DFT results

formula & system & functional & result \\
\hline
TS geometry for migration of atomic oxygen into Ru(10-11) & the weakest-bound atom of a 4.5 O atoms/nm² adlayer (3 per cell), others kept on the surface, between its most stable site within 2.15 Å below the surface and that 2.15–4.3 Å deep & rev-vdW-DF2 & lower of the two O vibrational frequencies perpendicular to the path (host atoms fixed) 577 cm^-1; upper transverse-mode frequency of oxygen in the rigid-lattice approximation 719 cm^-1 \\
atomic O on the Si-terminated ZrSi2(021) surface & axes c < a < b, the most weakly bound atom of an adsorbed layer of 4.9 O atoms/nm² (3 per cell), with the others left on the surface, most stable site & rev-vdW-DF2 & O vib. freq. (fixed host, min. of 3 modes) 204 cm^-1; middle of the three vibrational frequencies of O (host atoms fixed) 427 cm^-1; frozen-host frequency of the hardest of the three vibrational modes of the oxygen atom 683 cm^-1 \\